{"formula": "an adlayer of atomic Br on Al-terminated Al3Ti(110)", "case": "1.4 nm² cell", "xc": "rev-vdW-DF2", "remark": "the surface itself rearranges; at best metastable in rev-vdW-DF2; may be far too high, as forms that rebuild the surface were set aside", "φ (coverage 9.3 nm⁻²) [eV]": 5.41, "layer-averaged Bader charge of the adsorbates at a surface density of 9.3 nm⁻² [e]": -0.76}
{"formula": "initially bare RuAl(110), after adsorbing 1.0 Cl per nm²", "case": "1.00 nm² cell", "xc": "RPBE//r2SCAN+rVV10", "remark": "r2SCAN+rVV10 missed its lab check on level shifts; r2SCAN+rVV10's magnetism here may be an artefact", "WF [eV]": 4.66, "change in surface work function compared with the surface before modification [eV]": 0.07}
{"formula": "initially bare Cu(100), after adsorbing 7.9 Cl per nm²", "case": "1.01 nm² cell", "xc": "r2SCAN+rVV10", "remark": "this method missed its lab check on level shifts", "WF [eV]": 5.36, "change in surface work function compared with the surface before modification [eV]": 0.76}
{"formula": "initially bare CoSi2(111), ending in a Si-Co-Si trilayer, after adsorbing 24.6 F per nm²", "case": "1.10 nm² cell", "xc": "rev-vdW-DF2//r2SCAN+rVV10", "remark": "a rebuilt layer, which a real surface needn't reach", "WF [eV]": 7.03, "change in surface work function compared with the surface before modification [eV]": 1.73}
{"formula": "hexagonal ruthenium (Ru)", "sg": "P6₃/mmc", "case": "suspended (101̄0)-oriented film, 1.17 nm in thickness,, 10 atomic layers, both faces Ru-terminated and cut 0.78 Å above the next layer, with 8.7 N atoms/nm² adsorbed in an ordered layer on the top face", "xc": "RPBE on rescaled r2SCAN geometries", "remark": "this method missed its lab check on elements' work functions", "work function Φ averaged over both faces [eV]": 5.09}
{"formula": "atomic N adlayer on the Si/Ti-terminated C54-TiSi₂(131) surface (a < b < c)", "case": "1.11 nm² cell", "xc": "rev-vdW-DF2", "remark": "the surface itself rearranges; lies above a mixture of thinner and denser layers in rev-vdW-DF2; may be far too high, as forms that rebuild the surface were set aside", "φ (coverage 15.4 nm⁻²) [eV]": 5.21, "layer-averaged Bader charge of the adsorbates at a surface density of 15.4 nm⁻² [e]": -2.04}
{"formula": "TiN (100) surface, bare before adsorption, with 11.2 × 10¹⁴ O atoms/cm² adsorbed", "case": "0.71 nm² cell", "xc": "RPBE//r2SCAN+rVV10", "remark": "a rebuilt layer, which a real surface needn't reach; the slab may be too thin", "WF [eV]": 5.29, "change in surface work function compared with the surface before modification [eV]": 2.66}
{"formula": "adsorbate layer of SiH on NiSi₂(111) with Si termination", "case": "1.15 nm² cell", "xc": "rev-vdW-DF2", "remark": "the surface itself rearranges; at best metastable in rev-vdW-DF2", "φ (coverage 12.2 nm⁻²) [eV]": 4.20, "layer-averaged Bader charge of the adsorbates at a surface density of 12.2 nm⁻² [e]": 0.06}